Formula & Space group & System & Functional & Remark & Result \\
\hline
antipolar Pbca-Hf$_{0.5}$Zr$_{0.5}$O$_{2}$ with 12.5% of the host cations replaced by tellurium & - & zero pressure, one Hf$_{14}$Zr$_{14}$Te$_{4}$O$_{64}$ SQS & PBEsol & not checked against measurements & minimum pseudocubic lattice parameter 5.046 Å; intermediate pseudo-cubic cell parameter 5.094 Å; length of the longest pseudocubic cell edge 5.267 Å \\
the reaction Al(N(CH3)2)(Me-amd)* → Al(N(CH3)2)* + Me-amd* on Al/Ir-terminated IrAl(110) & - & Me-amd: N,N'-dimethylacetamidinate & optB88-vdW//rev-vdW-DF2 & this method puts whole depositions too far uphill & ΔE$_{rxn}$ (species adsorbed separately) 0.66 eV \\
sinoite (N$_{2}$OSi$_{2}$) & - & point defect Fe$_{Si}$, charge 0, spin 2, about C1 symmetry, nucleus: N with 2 Si at 1.73 Å and 1 Fe at 1.81 Å, 1.81 Å from the atom with the most spin & PBEsol on HSE06 geometries & the sign means little, as η is near 1 & ¹⁴N quadrupole coupling constant e²qQ/h 1.02 MHz \\
cubic CoSi$_{2}$ & No. 225 & C1 (fluorite) structure, hydrostatic pressure held at 4 GPa, pulled along [111] with the remaining stresses relaxed to that hydrostatic state, stress and strain zeroed after pressurization & r2SCAN & the structure may change to another form before the highest stress & strain enthalpy at 9.4% tensile strain 65.8 meV per atom; strain enthalpy at 10% tensile strain 72.2 meV per atom; strain enthalpy at 12.5% tensile strain 100.6 meV per atom; strain enthalpy at 15% tensile strain 137.6 meV per atom; strain enthalpy at 17.5% tensile strain 182.6 meV per atom; strain enthalpy at 20% tensile strain 234.1 meV per atom \\
monoclinic ZrO2 & P21/c & Co on Zr's site, net spin 4 μB at charge -1 and 3 μB at charge -2 & HISS & such barriers missed their lab check, and real ones can be far lower & classical activation energy for electron capture at charge -1, from the CC diagram 1.71 eV; Marcus electron-capture barrier, q = -1 1.66 eV \\
bare, unpassivated NiSi(010) (space group No. 62, Pnma setting, b shortest) & - & O atom (bonded to Si and 2 Ni of the surface) of reacted O3 (split into O (on Si) and 2 × O (on Ni and Si)), θ = 0.89 nm⁻² & PBEsol ΔSCF on r2SCAN+rVV10 geometries & its lab check passed, but had no case like this; the thin slab distorts; the surface is metastable, as it has a lower form; other products may be lower & Fermi-referenced O 1s XPS binding energy calibrated to a single measured peak 530.52 eV \\
amorphous 1:3:2 indium-gallium-zinc oxide & - & Ga atom (bonded to 4 O at 1.82 to 1.86 Å) (the lower in coupling of 2 such), melt-quench model no. 2, without defects & r2SCAN with semicore states & such values missed their lab check; a learned potential made the glass & ⁷¹Ga quadrupolar coupling constant C_Q -14.1 MHz \\
C15 Ni$_{2}$Sc & - & crystal structure from r2SCAN & LAK & - & mean Fermi velocity v$_{F}$ 3.39 ×10⁵ m/s \\
isolated neutral Si–Tc atom pair & - & lowest state found, head-on (180° c.m. scattering), c.m. energies & scalar-relativistic Hartree-Fock & not checked against measurements & turning-point distance for a collision energy of 1000 eV 0.523 Å; turning-point distance for a collision energy of 3000 eV 0.3522 Å \\
α-quartz O$_{2}$Si & No. 154 & point defect Cr$_{Si}$, energetically preferred configuration in each charge state & r2SCAN & not checked against measurements & E(-/0) - E$_{VBM}$ 4.19 eV; rate of change with pressure of E$_{T}$ − E$_{V}$ for the (0/-1) level 59 meV/GPa; pressure coefficient of E$_{C}$ − ε(0/-1) 34 meV/GPa \\
the aqueous cleavage of the Ge-O bond of GeH(GeH3)2-OH (a cluster model of germanium) by HCl & - & 3 further explicit waters, etchant at 1 mol/L, its parts already together, an alternative to the lowest path found, associative path & ωB97M-V/C-PCM//B3LYP-D4 & this method missed its lab check; rough, as a constrained structure stands in for a saddle & Gibbs free energy barrier at 25 °C (largest rise from the reactants or any preceding minimum) 34.1 kJ/mol \\
α-Al2O3 & R-3c & Pd on Al's site, net spin 0 μB at charge +1 and 1 μB at charge 0 & DD-r2SCAN & - & mass-weighted structural difference ΔQ = (Σ m$_{i}$ ΔR_i²)^½ between charge states +1 and 0 1.41 amu^½ Å; maximum atomic displacement between charge states +1 and 0 0.16 Å \\
the first transition state in the aqueous cleavage of the Si-Ge bond of SiH-Ge at a corner of a ten-atom cage cut from silicon and capped with H, as on a (111) face, with Si elsewhere (a cluster model of SiGe) by OH⁻ & - & 3 further explicit waters, etchant at 1 mol/L, direct path with no adduct; at this point: Si-O forms, Si-Ge breaks and H transfer & B3LYP-D4/C-PCM & - & Si-Ge bond distance (bond to the leaving group) 2.512 Å; unsigned wavenumber of the imaginary mode 531 1/cm; forming Si–O bond distance 2.204 Å; angle between the incoming and leaving groups at the reaction center 175 degrees \\
gas-phase dissociative electron attachment e⁻ + TeMe(SH) → TeMe⁻ + SH & - & - & PBE0-D3(BJ)//ωB97X-D3(BJ) & not checked against measurements & thermochemical threshold E$_{th}$(0 K) 0.64 eV \\
CHCHCHCHCHO* → CHCHCHCHCO* + H* on Co(0001) & - & - & rev-vdW-DF2 & - & d(C–H) at the transition state for the bond being cleaved 1.61 Å; absolute value of the transition-state imaginary frequency, frozen slab 749 1/cm; net atomic Bader charges summed over the adsorbate in the transition state -1.28 e; ZPE(TS) − ZPE(reactant state) -0.12 eV \\
CH$_{2}$CCHCCH* → CHCCHCCH* + H* on Mo(110) & - & - & rev-vdW-DF2 & - & d(C–H) at the transition state for the bond being cleaved 1.40 Å; absolute value of the transition-state imaginary frequency, frozen slab 801 1/cm; net atomic Bader charges summed over the adsorbate in the transition state -2.08 e; ZPE(TS) − ZPE(reactant state) -0.12 eV \\
bare (-111) surface of monoclinic HfO$_{2}$ & - & O atom (bonded to H and C, and to Hf of the surface; donating an H bond to O) of intact adsorbed acetylacetone (enol), θ = 0.76 nm⁻² & r2SCAN ΔSCF on r2SCAN+rVV10 geometries & not checked against measurements; at best metastable, as a reacted form is lower & core-level O 1s binding-energy shift (relative to O bonded to H and C in gaseous Hacac) -0.70 eV; initial-state part of the O 1s shift (relative to O bonded to H and C in gaseous Hacac) 0.66 eV; final-state (screening) part of the O 1s shift (relative to O bonded to H and C in gaseous Hacac) -1.36 eV \\
gaseous RuMeF & - & name: fluoro(methyl)ruthenium & PBE0-D3(BJ)//ωB97X-D3(BJ) & - & electronic energy difference (triplet minus quintet) 0.40 eV \\
the gas-phase reaction [B(iBu)3]2 → 2 B(iBu)3 & - & - & ωB97M(2)//PBE0-D3(BJ) & not checked against measurements; the dimer is a loose pair & dissociation enthalpy ΔH at 298 K 26.5 kJ/mol \\
gaseous InMe2(OPh)⁺ & - & doublet, cation of: dimethyl(phenoxo)indium & ωB97X-D3(BJ) & - & Hirshfeld spin population on the phenoxo ligand 0.99 \\
Pt(CH$_{2}$)(CH$_{3}$)(CO)$_{2}$ + H$_{2}$ abstraction channel of the gas-phase H + Pt(CH$_{3}$)$_{2}$(CO)$_{2}$ reaction & - & - & CCSD(T)//ωB97X-D3(BJ) & the same calculation in ωB97M-V missed its lab check on activation energies; its basis overbinds saddles with such heavy atoms, so the barrier is probably too low & activation enthalpy at 298 K relative to the separated reactants on the doublet surface 28.3 kJ/mol \\
bare TiN(100) & - & reaction Mo(cht)(CO)3 → MoC10H8O3* (in which its C bonds to the surface's N; Mo(cht)(CO)3 = tricarbonyl(cycloheptatriene)molybdenum), 1.16 nm² cell, gas at 10 Pa & transition-state theory on optB88-vdW//r2SCAN+rVV10 & r2SCAN+rVV10 missed its lab check on sticking probabilities; the adsorbed molecule has a nearly broken bond; the product can fall back, so it assumes a further step that takes 1 s; with estimated vibrations & log10(r$_{net}$ / s⁻¹) per site at 150 °C, competing reactions neglected -8.4; log10(r$_{net}$ / s⁻¹) per site at 250 °C, competing reactions neglected -6.8; log10(r$_{net}$ / s⁻¹) per site at 350 °C, competing reactions neglected -5.7; log10(r$_{net}$ / s⁻¹) per site at 450 °C, competing reactions neglected -5.8 \\
surface step CH$_{2}$NH$_{2}$(ads) → CH$_{2}$(ads) + NH$_{2}$(ads) on CsCl-structured RuSi(110) with mixed Ru/Si termination & - & - & harmonic transition-state theory on RPBE//rev-vdW-DF2 & the barrier may be too low, as DFT didn't follow the whole path & lg(k$_{fwd}$/s⁻¹) at 200 °C 2.3; lg(k$_{fwd}$/s⁻¹) at 300 °C 4.3; lg(k$_{fwd}$/s⁻¹) at 400 °C 5.8; common logarithm of the rate constant of the back reaction in s⁻¹ per site, at 300 °C and unit coverages 7.8 \\
gaseous Ni(SiH3)(acac) & - & acac: acetylacetonate & ωB97X-D3(BJ) & - & dipole moment 4.27 D \\
cubic BN & No. 216 & 30° Shockley partials, Burgers vector b = 1/6⟨112⟩, ξ = ⟨110⟩, glide on (111), lowest-energy core configuration among those tried, dipole supercell, d$_{core}$–core = 12 Å & HSE06 on r2SCAN geometries & this method missed its lab check; the cell has little or no gap, so it may not be converged; an electronic state is unsure; bands overlap or are partly filled & energy of the highest occupied state above the bulk valence band maximum, taken over both cores, for a bulk band gap of 5.79 eV 2.22 eV; LUMO energy above the bulk valence-band edge, both cores considered, with a bulk bandgap of 5.79 eV 2.22 eV \\
wurtzite AlN with 33.3% Sc on the cation sublattice & - & zero pressure, one Al$_{32}$Sc$_{16}$N$_{48}$ SQS & PBEsol & the same calculation in r2SCAN+rVV10 missed its lab check & k_t² 24.0 % \\
hydrogen-free a-SiOC containing 9 at.% carbon (Si$_{42}$C$_{10}$O$_{64}$ cell) & - & reaction Si-C + NH3 → Si-NH2 + H-C of one molecule with one Si-C bond, local environment of one typical 1.89 Å bond: 3 O and 1 C around the attacked Si, 4 Si around the leaving C, whose remaining bonds make 107°, 114° and 117° with that bond & transition-state theory on r2SCAN+rVV10 & not checked against measurements; the glass is a bond-switching model; other bonds change too; may be several orders of magnitude too high; no tunnelling or back reaction & log10(r/s⁻¹) for the per-bond rate r at 25 °C and an equilibrium gas pressure of 1 bar -44.3 \\
a single Rh adatom on Ru(0001), with a full layer of H in fcc hollows & - & - & r2SCAN+rVV10 & it has partly or wholly broken a bond of the surface & shortest distance to an H atom at the transition state of the lowest-barrier hop 1.54 Å; z$_{TS}$ − z$_{top}$(clean) for the lowest-barrier hop 1.08 Å; Bader charge at the saddle point of the lowest-barrier hop 0.01 e; magnitude of the adatom's Hirshfeld spin moment at the transition state of the lowest-barrier hop 0.00 μ_B \\
CNC(CH3)NC adsorbed on the Rh(111) surface precovered with 9.9 × 10^14 O atoms/cm² & - & lateral cell area: 1.01 nm² & optB88-vdW//rev-vdW-DF2 & the same calculation in rev-vdW-DF2 missed its lab check on clean surfaces; the layer rearranges into a higher form than its reference, and a lower one may exist; the search may have missed a lower arrangement of the layer & formation energy (gas-phase references: CH$_{4}$, NH$_{3}$, H$_{2}$) 6.43 eV; ΔΔE_ads vs. clean surface (positive = weaker binding) 1.80 eV \\
the gas-phase dissociative ionization e⁻ + Fe(acac)2 → Fe(acac) + acac⁺ (rearranged) + 2 e⁻ & - & acac: acetylacetonato & B2GP-PLYP-D3(BJ)//ωB97X-D3(BJ) & not checked against measurements; a ground state's spin is unsure & thermochemical threshold E$_{th}$(0 K) 13.27 eV \\
gas-phase reaction WO2I2 → WOI2 + O & - & - & ωB97M(2)//PBE0-D3(BJ) & not checked against measurements & bond dissociation enthalpy, ΔH_298 687.0 kJ/mol \\
Gd,Sc-codoped t-Hf$_{0.5}$Zr$_{0.5}$O$_{2}$ (P42/nmc) with 3.12% Gd and 3.12% Sc on the cation sublattice and 1.56% of O sites vacant for charge compensation & - & zero pressure, one Hf$_{15}$Zr$_{15}$GdScO$_{63}$ SQS & r2SCAN & not checked against measurements; the tetragonal cell is distorted, and is tetragonal only on average & orientationally averaged ε$_{∞}$ 4.80 \\